4H-CSi in P6_3mc, Au substitutional on Si (Au(Si)), 4H polytype, charge +1, spin 1, on the hexagonal site of Si, about Cs symmetry, nucleus: C with 4 Si at 1.88 to 1.89 Å, 6.38 Å from the atom with the most spin, mean of 3 alike; PBEsol on HSE06 geometries (remark: the ground state is unsure); isotropic ¹³C hyperfine coupling a: 5.89 MHz; axial ¹³C hyperfine coupling b (A∥ = a + 2b): 2.06 MHz; net spin on the atom (in its Voronoi cell): 0.038 electrons
diamond (C), Mg-Be pair (Mg(C)–Be(C)), charge +1, spin 1/2, about Cs symmetry, nucleus: C with 4 C at 1.48 to 1.55 Å, 1.48 Å from the atom with the most spin, mean of 2 alike; HSE; isotropic ¹³C hyperfine coupling a: -15.1 MHz; axial ¹³C hyperfine coupling b (A∥ = a + 2b): 1.60 MHz; net spin on the atom (in its Voronoi cell): 0.000 electrons; net s spin on the atom (in its PAW sphere): -0.002 electrons; net p spin on the atom (in its PAW sphere): -0.005 electrons